{"formula": "wurtzite ZnO", "sg": "P63mc", "case": "Cu on Zn's site next to S on O's site, charge +2, spin 1/2, about C1 symmetry, nucleus: S with 1 O at 1.65 Å, 1 Cu at 2.18 Å and 2 Zn at 2.38 to 2.41 Å, part of the defect, 2.18 Å from the atom with the most spin", "xc": "HSE", "³³S nuclear quadrupole coupling constant [MHz]": -46.1, "asymmetry parameter η": 0.51, "Voronoi spin population of the atom [electrons]": 0.184, "Ns↑ − Ns↓ in the atom's PAW sphere [electrons]": 0.011, "Np↑ − Np↓ in the atom's PAW sphere [electrons]": 0.127, "integrated d spin density inside the atomic PAW sphere [electrons]": -0.001}